Computed values

compound; space group; case; functional; remark; γ_surf [J m-2]
VRu3Si2; P4/nmm; (101) facet; r²SCAN; -; 2.13
Fe2AlB2 MAB phase; -; (101) facet; PBEsol; -; 2.13
ScIrZnGa; F-43m; (311) surface; r²SCAN; -; 1.20
NaCdBi; Pnma; (013) facet; r2SCAN+rVV10; -; 0.46
Cs4SiTe4; P-43n; (211) facet; r²SCAN; -; 0.19
LiAl2H7; C2/c; (100) facet; r²SCAN; -; 0.47
KGa2SbSe2; P-4m2; (113) facet; r2SCAN+rVV10; -; 0.43
TaNiAs; Pnma; (210) facet, no spin; r²SCAN; -; 1.43
Mg3B7O13Cl; F-43c; (311) surface; r²SCAN; -; 1.39
pyrochlore Tm2Ge2O7; -; (331) facet; r²SCAN; may be polar; 1.69
HfTi2Ni9; P63/mmc; (10-10) facet, no spin; r²SCAN; -; 2.48
SrI2; Pbca; (301) facet; r2SCAN+rVV10; perhaps lowered by a distortion; 0.32